Simulation summary

the aqueous equilibrium [Sb(OH)6]⁻ + H2O2 ⇌ [Sb(HO2)(OH)5]⁻ + H2O, ligand, in any protonation state: peroxide by ωB97M-V/SMD//B3LYP-D4 with 12 explicit outer waters plus a DLPNO-CCSD(T) correction found without them (remark: not checked against measurements, and ωB97M-V/SMD's mean absolute error on binding constants is 1.8 log units) => log K at 25 °C 1.9
binding of neutral C4H7NO4 to [Ti(OH)4(H2O)2] in water yielding [Ti(C4H6NO4)(OH)3(H2O)] and 2 H2O, ligand, in any protonation state: L-aspartate by r²SCAN-D4/SMD//B3LYP-D4 with no outer waters (remark: not checked against measurements, and ωB97M-V/SMD's mean absolute error on binding constants is 8.1 log units) => log K at 25 °C 5.0
binding of neutral C10H16N2O8 to [Ti(OH)4(H2O)2] in water yielding [Ti(C10H12N2O8)(H2O)] and 5 H2O, ligand, in any protonation state: ethylenediaminetetraacetate by r²SCAN-D4/SMD//B3LYP-D4 with 12 explicit outer waters (remark: not checked against measurements, and ωB97M-V/SMD's mean absolute error on binding constants is 1.8 log units) => log K at 25 °C 18.7
reaction of [Si(OH)4] with C6H8O7 in water to give [Si(C6H6O7)(OH)2(H2O)] and H2O, ligand, in any protonation state: citrate by LC-ωPBE-D3(BJ)/SMD//B3LYP-D4 with no outer waters (remark: not checked against measurements, and ωB97M-V/SMD's mean absolute error on binding constants is 8.1 log units) => log K at 25 °C -2.4
formation of [MoO3Cl]⁻ from [MoO3(OH)]⁻, Cl⁻ and H⁺ in aqueous solution with release of H2O by PBE0-D3(BJ)/SMD//B3LYP-D4 with 12 explicit outer waters (remark: not checked against measurements, and ωB97M-V/SMD's mean absolute error on binding constants is 1.8 log units) => log K at 25 °C -5.4
aqueous equilibrium [VO(OH)3] + Cl⁻ + H2O + H⁺ ⇌ [VO2Cl(H2O)3] by r²SCAN-D4/SMD//B3LYP-D4 with no outer waters and a literature proton hydration energy (remark: not checked against measurements, and ωB97M-V/SMD's mean absolute error on binding constants is 8.1 log units) => log K at 25 °C -0.3
formation of [MoOCl2(OH)(H2O)2] and H2O from [MoOCl(OH)2(H2O)2], Cl⁻ and H⁺ in aqueous solution by ωB97M-V/C-PCM//B3LYP-D4 with no outer waters and a literature proton hydration energy (remark: not checked against measurements, and ωB97M-V/SMD's mean absolute error on binding constants is 8.1 log units) => log K at 25 °C 0.8
binding of HF to [SbF(OH)2(H2O)] in water to give [SbF2(OH)(H2O)2] by r²SCAN-D4/SMD//B3LYP-D4 with no outer waters (remark: not checked against measurements, and ωB97M-V/SMD's mean absolute error on binding constants is 8.1 log units) => log K at 25 °C 4.6
the aqueous equilibrium [Ge(OH)4] + C3H4O4 ⇌ [Ge(C3H3O4)(OH)3] + H2O, ligand, in any protonation state: malonate by LC-ωPBE-D3(BJ)/SMD//B3LYP-D4 with no outer waters (remark: not checked against measurements, and ωB97M-V/SMD's mean absolute error on binding constants is 8.1 log units) => log K at 25 °C -2.5
aqueous equilibrium [TaO(OH)4(H2O)]⁻ + C6H6O2 ⇌ [TaO(C6H4O2)(OH)2(H2O)]⁻ + 2 H2O, ligand, in any protonation state: catecholate by PBE0-D3(BJ)/SMD//B3LYP-D4 with 12 explicit outer waters (remark: not checked against measurements, and ωB97M-V/SMD's mean absolute error on binding constants is 1.8 log units) => log K at 25 °C 10.1
reaction [TeO(OH)5]⁻ + HF ⇌ [TeOF(OH)4]⁻ + H2O in aqueous solution by LC-ωPBE-D3(BJ)/SMD//B3LYP-D4 with no outer waters (remark: not checked against measurements, and ωB97M-V/SMD's mean absolute error on binding constants is 8.1 log units) => log K at 25 °C 7.5
aqueous equilibrium [TiO(H2O)5]²⁺ + NO3⁻ + H⁺ ⇌ [Ti(NO3)(OH)(H2O)4]²⁺ + H2O, ligand, in any protonation state: nitrate by r²SCAN-D4/SMD//B3LYP-D4 with 12 explicit outer waters (remark: not checked against measurements, and ωB97M-V/SMD's mean absolute error on binding constants is 1.8 log units) => log K at 25 °C -3.2
reaction of [TaO(OH)3(H2O)2] with CH4N2O in water to give [Ta(CH4N2O)(OH)5] and H2O, ligand, in any protonation state: urea by ωB97M-V/SMD//B3LYP-D4 with 12 explicit outer waters plus a DLPNO-CCSD(T) correction found without them (remark: not checked against measurements, and ωB97M-V/SMD's mean absolute error on binding constants is 1.8 log units) => log K at 25 °C -3.8
the aqueous equilibrium [Ge(OH)6]²⁻ + H3PO4 ⇌ [Ge(HPO4)(OH)4]²⁻ + 2 H2O, ligand, in any protonation state: phosphate by ωB97M-V/C-PCM//B3LYP-D4 with no outer waters (remark: not checked against measurements, and ωB97M-V/SMD's mean absolute error on binding constants is 8.1 log units) => log K at 25 °C 27.6
[Ge(HO2)(OH)5]²⁻ + H2O2 ⇌ [Ge(HO2)2(OH)4]²⁻ + H2O in water, ligand, in any protonation state: peroxide by PBE0-D3(BJ)/SMD//B3LYP-D4 with no outer waters (remark: not checked against measurements, and ωB97M-V/SMD's mean absolute error on binding constants is 8.1 log units) => log K at 25 °C 3.5
reaction [VO(O2)(OH)2]⁻ + H2O2 ⇌ [VO(O2)2(H2O)]⁻ + H2O in aqueous solution, ligand, in any protonation state: peroxide by LC-ωPBE-D3(BJ)/SMD//B3LYP-D4 with no outer waters (remark: not checked against measurements, and ωB97M-V/SMD's mean absolute error on binding constants is 8.1 log units) => log K at 25 °C 5.0
reaction of [Mo(OH)4(H2O)2] with HF in water to give [MoF(OH)3(H2O)2] and H2O by PBE0-D3(BJ)/SMD//B3LYP-D4 with no outer waters (remark: not checked against measurements, and ωB97M-V/SMD's mean absolute error on binding constants is 8.1 log units) => log K at 25 °C 8.3
aqueous equilibrium [MoO3(OH)]⁻ + C2H5NO2 ⇌ [MoO3(C2H4NO2)(H2O)]⁻, ligand, in any protonation state: glycinate by DLPNO-CCSD(T)/CBS//B3LYP-D4 plus ωB97M-V/SMD solvation with no outer waters (remark: not checked against measurements, and ωB97M-V/SMD's mean absolute error on binding constants is 8.1 log units) => log K at 25 °C 0.0
reaction [MoOF(OH)3]⁻ + HF ⇌ [MoOF2(OH)2]⁻ + H2O in aqueous solution by ωB97M-V/C-PCM//B3LYP-D4 with no outer waters (remark: not checked against measurements, and ωB97M-V/SMD's mean absolute error on binding constants is 8.1 log units) => log K at 25 °C 7.1
the aqueous equilibrium [Zr(C3H2O4)(OH)2(H2O)4] + C3H4O4 ⇌ [Zr(C3H2O4)2(H2O)4] + 2 H2O, ligand, in any protonation state: malonate by PBE0-D3(BJ)/SMD//B3LYP-D4 with 12 explicit outer waters (remark: not checked against measurements, and ωB97M-V/SMD's mean absolute error on binding constants is 1.8 log units) => log K at 25 °C 8.0
reaction of [MoO2(OH)2(H2O)] with C6H5NO2 in water to give [MoO2(C6H4NO2)(OH)(H2O)] and H2O, ligand, in any protonation state: picolinate by ωB97M-V/C-PCM//B3LYP-D4 with no outer waters (remark: not checked against measurements, and ωB97M-V/SMD's mean absolute error on binding constants is 8.1 log units) => log K at 25 °C 8.5
binding of neutral C3H4O4 to [TaO(OH)3(H2O)2] in water yielding [Ta(C3H2O4)(OH)3(H2O)] and 2 H2O, ligand, in any protonation state: malonate by LC-ωPBE-D3(BJ)/SMD//B3LYP-D4 with no outer waters (remark: not checked against measurements, and ωB97M-V/SMD's mean absolute error on binding constants is 8.1 log units) => log K at 25 °C 10.1
reaction of [Hf(OH)4(H2O)2] with HF in water to give [HfF(OH)3(H2O)2] and H2O by ωB97M-V/C-PCM//B3LYP-D4 with no outer waters (remark: not checked against measurements, and ωB97M-V/SMD's mean absolute error on binding constants is 8.1 log units) => log K at 25 °C 12.4
aqueous complexation of [Zr(OH)2(H2O)6]²⁺ by C2H5NO2 yielding [Zr(C2H5NO2)(OH)2(H2O)4]²⁺ + 2 H2O, ligand, in any protonation state: glycinate by r²SCAN-D4/SMD//B3LYP-D4 with 12 explicit outer waters (remark: not checked against measurements, and ωB97M-V/SMD's mean absolute error on binding constants is 1.8 log units) => log K at 25 °C 0.4
binding of H4SiO4 to [Zr(H3SiO4)(OH)3(H2O)2] in water to give [Zr(H3SiO4)2(OH)2(H2O)3], ligand, in any protonation state: silicate by r²SCAN-D4/SMD//B3LYP-D4 with no outer waters (remark: not checked against measurements, and ωB97M-V/SMD's mean absolute error on binding constants is 8.1 log units) => log K at 25 °C 0.1
reaction of [TaF3(OH)2(H2O)] with HF in water to give [TaF4(OH)(H2O)] and H2O by ωB97M-V/C-PCM//B3LYP-D4 with no outer waters (remark: not checked against measurements, and ωB97M-V/SMD's mean absolute error on binding constants is 8.1 log units) => log K at 25 °C 7.9
the aqueous equilibrium [SiO(OH)3]⁻ + C2H4O2 ⇌ [Si(C2H3O2)(OH)4]⁻, ligand, in any protonation state: acetate by PBE0-D3(BJ)/SMD//B3LYP-D4 with 12 explicit outer waters (remark: not checked against measurements, and ωB97M-V/SMD's mean absolute error on binding constants is 1.8 log units) => log K at 25 °C -3.9
reaction of [RuF(OH)3(H2O)2] with HF in water to give [RuF2(OH)2(H2O)2] and H2O by LC-ωPBE-D3(BJ)/SMD//B3LYP-D4 with no outer waters (remark: not checked against measurements, and ωB97M-V/SMD's mean absolute error on binding constants is 8.1 log units) => log K at 25 °C 4.8
[MoO3(C2H4NO2)(OH)]²⁻ + C2H5NO2 ⇌ [MoO3(C2H4NO2)2]²⁻ + H2O in water, ligand, in any protonation state: glycinate by LC-ωPBE-D3(BJ)/SMD//B3LYP-D4 with no outer waters (remark: not checked against measurements, and ωB97M-V/SMD's mean absolute error on binding constants is 8.1 log units) => log K at 25 °C 4.6
reaction of [Ru(HO2)(OH)3(H2O)2] with H2O2 in water to give [Ru(HO2)2(OH)2(H2O)2] and H2O, ligand, in any protonation state: peroxide by PBE0-D3(BJ)/SMD//B3LYP-D4 with no outer waters (remark: not checked against measurements, and ωB97M-V/SMD's mean absolute error on binding constants is 8.1 log units) => log K at 25 °C 3.6
aqueous equilibrium [Sb(OH)3] + HSO4⁻ + H⁺ ⇌ [Sb(SO4)(OH)(H2O)2], ligand, in any protonation state: sulfate by ωB97M-V/C-PCM//B3LYP-D4 with no outer waters and a literature proton hydration energy (remark: not checked against measurements, and ωB97M-V/SMD's mean absolute error on binding constants is 8.1 log units) => log K at 25 °C -6.9
reaction [BF(OH)3]⁻ + HF ⇌ [BF2(OH)2]⁻ + H2O in aqueous solution by r²SCAN-D4/SMD//B3LYP-D4 with 12 explicit outer waters (remark: not checked against measurements, and ωB97M-V/SMD's mean absolute error on binding constants is 1.8 log units) => log K at 25 °C 3.4